First-principles data

r2SCAN meta-GGA gives SrZnGa2Si [Imm2] an interband ε2 (0.5 eV) of 54, an interband ε2 (0.75 eV) of 18, an interband ε2 (1 eV) of 13, an interband ε2 (1.25 eV) of 12, an interband ε2 (1.5 eV) of 16 and an interband ε2 (2 eV) of 24.
r2SCAN+rVV10 gives C4H12N2O8P2Zn2 [P-1] a bulk over shear modulus of 1.74, a longitudinal sound speed of 4.87 km/s, a transverse sound speed of 2.78 km/s, a mean sound speed of 3.08 km/s, a Debye temperature of 448 K and a minimum lattice thermal conductivity of 1.4 W/(m K).